First-principles data

WC gives Br₂CdClK (P2₁/m, #11) (remark: doubtful) a directional harmonic mean hole mass ⟨1/mh*⟩⁻¹ of 3.402 m_e.